Computed values

Q: What does PBE give for Mg2LaNi9 (space group R-3m)?
A: The net magnetic moment is 0.19 μB/atom.

Q: What does vdW-DF-C09 give for Mn$_2$PdZn (space group P4/mmm) (+1% biaxial strain in the (001) plane)?
A: The net magnetic moment is 0.00 μB/atom.

Q: What does PBE give for elemental iron (Fe) (space group I4/mmm) (+2.25% shear strain between [100] and [001])?
A: The net magnetic moment is 0.00 μB/atom.
In the lab, Fe (bct, I4/mmm) shows a saturation moment per atom of 2.2 μB (40 K, 0.8 nm film on MgO(001), Au capped, polarised neutron reflection).

Q: What does PW91 give for CoCu (space group P-6m2)?
A: The net magnetic moment is 0.83 μB/atom.

Q: What does PBE+U give for RbTlV2O6 (space group Pm)?
A: The net magnetic moment is 0.00 μB/atom.

Task: estimate the WC result for CuCo3PtNi3 (space group P-4m2).
Answer: net magnetic moment 0.90 μB/atom

Task: estimate the PBE+D3(BJ) result for ReMo2S6 (space group P3m1, #156) ((0001) plane strained biaxially by -1.5%).
Answer: net magnetic moment 0.00 μB/atom

Task: estimate the vdW-DF-cx result for MoVSe$_4$ (space group P$\bar{6}$m2).
Answer: net magnetic moment 0.15 μB/atom

Q: What does PBEsol give for Fe2CoPtNi4 (space group Pmmm)?
A: The net magnetic moment is 1.28 μB/atom.

Q: What does PBE give for Na$_2$InCrO$_4$ (space group C2/m) (-0.75% biaxial strain in the (001) plane)?
A: The net magnetic moment is 0.38 μB/atom.

Task: estimate the PBE result for ScVCu$_2$ (space group P4/mmm).
Answer: net magnetic moment 0.39 μB/atom

Q: What does revPBE give for VFeC (space group P3m1) (+1.6% uniaxial strain along [0001])?
A: The net magnetic moment is 0.47 μB/atom.

Q: What does optB88-vdW give for WCrTe$_4$ (space group P$\bar{6}$m2) (+2.4% biaxial strain in the (0001) plane)?
A: The net magnetic moment is 0.35 μB/atom.

Task: estimate the PBE result for CoNiB (space group Ima2) (-1.5% biaxial strain in the (001) plane, other dimensions held).
Answer: net magnetic moment 0.15 μB/atom

Task: estimate the BLYP result for a sheet of V2SiO2.
Answer: net magnetic moment 0.61 μB/atom

Task: estimate the r2SCAN result for FeIr$_3$Sn$_4$ (space group R3) (remark: not the ground state).
Answer: net magnetic moment 0.21 μB/atom

Task: estimate the LDA result for CdNiCl$_4$ (space group C2/m) (-2.4% uniaxial strain along [010]).
Answer: net magnetic moment 0.33 μB/atom

Q: What does LDA give for Cr$_2$OSe (space group P$\bar{4}$m2) (spins ferromagnetic)?
A: The net magnetic moment is 1.41 μB/atom.

Task: estimate the PBE0 result for ilmenite-type SnMnO$_3$ (at 7.5 GPa).
Answer: net magnetic moment 0.00 μB/atom

Task: estimate the rev-vdW-DF2 result for MnSTe (space group P$\bar{6}$m2).
Answer: net magnetic moment 0.40 μB/atom

Task: estimate the PBEsol result for CrNiTe2 (space group R3m).
Answer: net magnetic moment 0.70 μB/atom

Task: estimate the PBE result for a nanosheet of nickelous iodide (NiI$_2$).
Answer: net magnetic moment 0.67 μB/atom

Task: estimate the r2SCAN result for Mg$_6$MnZnO$_8$ (space group P4/mmm).
Answer: net magnetic moment 0.31 μB/atom

Q: What does PBE give for PbNiCl$_4$ (space group C2/m)?
A: The net magnetic moment is 0.33 μB/atom.

Q: What does HSE06 give for Cu2SnO4 (space group Fd-3m)?
A: The net magnetic moment is 0.29 μB/atom.

Task: estimate the PBEsol result for Ta$_2$Mo$_2$Co$_{11}$Ni (space group Amm2) (-0.75% biaxial strain in the (001) plane).
Answer: net magnetic moment 0.15 μB/atom

Q: What does r2SCAN give for BaSr$_2$MnF$_{10}$ (space group Cmcm)?
A: The net magnetic moment is 0.21 μB/atom.

Q: What does HSEsol give for MnSe (space group R-3m) (-1% biaxial strain in the (11-20) plane)?
A: The net magnetic moment is 0.00 μB/atom.

Q: What does r2SCAN give for LiAgMnF$_4$ (space group P4$_1$22)?
A: The net magnetic moment is 0.71 μB/atom.

Q: What does PBE give for spinel cadmium iron oxide (remark: not the ground state)?
A: The net magnetic moment is 1.36 μB/atom.

Q: What does PBE give for zircon-type cerium(III) vanadate (+1.6% biaxial strain in the (100) plane)?
A: The net magnetic moment is 0.17 μB/atom.

Q: What does PBE give for TaVSe$_5$ (space group Pm) (on the lattice of TaNbSe5)?
A: The net magnetic moment is 0.27 μB/atom.